[r²SCAN with HSE06 band edges] ZnSeO3 in Pnma, Li incorporated on the Zn sublattice (Li_{Zn}) (remark: further charges may be stable): transition level above valence band (0/-1) = 0.81 eV, transition level below conduction band (0/-1) = 4.37 eV
[HSE06] wurtzite GaN, Zn–Be complex (Zn_{Ga}–Be_{i}): net spin moment (charge +1) = 0 μB
[r2SCAN] (110)-oriented TbCu4Al8 surface in I4/mmm, half a layer of Al termination above 2 Al and 2 Cu: work function = 4.37 eV
[r2SCAN] zinc-blende SiGe in F-43m, As on Si's site next to B on Si's site, an ordered alloy (remark: As_Si–B_Si(0) can rearrange into a lower defect; B_Si(-1) can rearrange into a lower defect): binding energy (positive if they attract) (As_Si(+1) + B_Si(-1) → As_Si–B_Si(0)) = 0.33 eV
[HSE06] Pb0.622Zn0.378Se in Fm-3m, configurationally random alloy (remark: The cell didn't keep the structure that is given, since its atoms moved up to 1.2 Å from their sites, so its values are those of a distorted form): theoretical band gap = 1.72 eV
[r²SCAN+rVV10 with HSE06 band edges] molybdenite (MoS2) in P6_3/mmc, Cu at an interstitial site (Cu_{i}): transition level above valence band (+1/0) = 1.38 eV, transition level below conduction band (+1/0) = 0.09 eV
[r²SCAN+rVV10 with HSE06 band edges] P2N6H10S in P21/c, S vacancy: transition level above valence band (+2/+1) = 0.97 eV, transition level below conduction band (+2/+1) = 4.68 eV, transition level above valence band (+1/0) = 1.30 eV, transition level below conduction band (+1/0) = 4.35 eV, transition level above valence band (0/-1) = 5.29 eV, transition level below conduction band (0/-1) = 0.36 eV
[HSE06] Ca2MnVO6 in P21/m, (010) surface, ending in 2 O over MnV, from the bulk band edges: electron affinity = 5.24 eV
[r²SCAN with HSE06 band edges] delta′-SrSiO3 in P21/c, Si vacancy, site 4e at 0.16 0.09 0.41: unpaired electrons (charge -4) = 0.00
[HSE06] Al4GeO8 in C2/m, O vacancy (V_{O}), atomic position 4i: 0.36, 0, 0.54 (remark: further charges may be stable): transition level above valence band (+2/0) = 3.86 eV, transition level below conduction band (+2/0) = 2.09 eV
[r²SCAN with HSE06 band edges] BiAsO4 in P2_1/c, Pr incorporated on the Bi sublattice (Pr_{Bi}), growth conditions most conducive to defect formation: formation energy with Fermi level in mid gap = 0.02 eV
[PBE0] wurtzite ZnO in P6_3mc, Ag–Al complex (Ag_{Zn}–Al_{Zn}): binding energy (positive if they attract) (Ag_Zn(0) + Al_Zn(+1) → Ag_Zn–Al_Zn(+1)) = 0.19 eV, binding energy (positive if they attract) (Ag_Zn(-1) + Al_Zn(+1) → Ag_Zn–Al_Zn(0)) = 0.61 eV
[r²SCAN with HSE06 band edges] ScTiSbO6 in P-31c, Sb vacancy (V_{Sb}): unpaired electrons (charge +3) = 2, unpaired electrons (charge +1) = 0.00, unpaired electrons (charge 0) = 1, unpaired electrons (charge -1) = 0.00, unpaired electrons (charge -2) = 1, unpaired electrons (charge -3) = 0.00
[r²SCAN+rVV10] (O2)PdF5 in P1, (01-1) surface, ending in 2 O (out of O2Pd) over F and F (remark: The work function lies outside the usual range, so it may be wrong): work function = 7.36 eV
[r²SCAN+rVV10 with HSE06 band edges] Sb2TeS2 in R3m, S vacancy (V_{S}), 3a site at (0, 0, 0.83) (remark: further charges may be stable): transition level above valence band (+2/0) = 0.85 eV, transition level below conduction band (+2/0) = 0.20 eV
[r2SCAN] Cu2HgSiSeS3 in Cm, (110) surface, ending in half a plane of Hg over Se, from the bulk band edges: electron affinity = 4.33 eV